Q: What does r²SCAN+rVV10 give for Si3O3(PO4)2 [P-1]?
A: The calculated density is 2.49 g/cm³, the energy relative to the most stable decomposition products is 15 meV/atom and the crystal binding energy relative to isolated atoms is 6.04 eV atom⁻¹.

Task: estimate the r²SCAN result for RhIrCu2 [P4/nmm].
Answer: calculated density 13.77 g/cm³, energy relative to the most stable decomposition products 19 meV/atom, crystal binding energy relative to isolated atoms 5.07 eV atom⁻¹ and total DOS at the Fermi energy 0.66 per eV per atom